Computed values

We ran DFT-r2SCAN on ZrSnS₂Se₂ (Cm, no. 8) ((010)-plane biaxial strain: +3%) and found that its elastic strain energy is 10.92 meV per atom and its avg. in-plane stress (+ = tension) is 2.171 GPa.
When ScBN2 (C2/m) (+2% uniaxial strain along [100]) is calculated with PET-OMat-S (machine-learned potential), the elastic strain energy is 3.876 meV per atom and the σ (uniaxial, tension positive) is 6.551 GPa.
When stannite-type Cu₂HgSnTe₄ ((100)-plane biaxial strain: -1.5%) is calculated with DFT-PBEsol, the elastic strain energy is 2.483 meV per atom and the avg. in-plane stress (+ = tension) is -0.879 GPa.
When SnGeSeTe (R3m, no. 160) ((10-10)-plane biaxial strain: +2%) is calculated with DFT-r2SCAN, the elastic strain energy is 3.369 meV per atom and the avg. in-plane stress (+ = tension) is 0.971 GPa.
When Hf3Ge2 (P4/mbm) (-3.6% biaxial strain in the (001) plane) is calculated with PET-OMAD-S (machine-learned potential), the elastic strain energy is 33.82 meV per atom and the avg. in-plane stress (+ = tension) is -7.972 GPa.
We ran rev-vdW-DF2 on W₃S₂Se₂Te₂ (P3m1, no. 156) ((0001)-plane biaxial strain: -2%) and found that its elastic strain energy is 12.60 meV per atom and its avg. in-plane stress (+ = tension) is -4.709 GPa.
When V₅Se₂S₂ (C2/m, no. 12) ((001)-plane biaxial strain: +2.4%) is calculated with PET-OMat-S (machine-learned potential), the elastic strain energy is 10.75 meV per atom and the avg. in-plane stress (+ = tension) is 4.702 GPa.
When In₄AlN₄As (R3m, no. 160) (+2.4% [0001] uniaxial strain, lateral dimensions fixed) is calculated with DFT-PBEsol (remark: doubtful), the elastic strain energy is 4.482 meV per atom.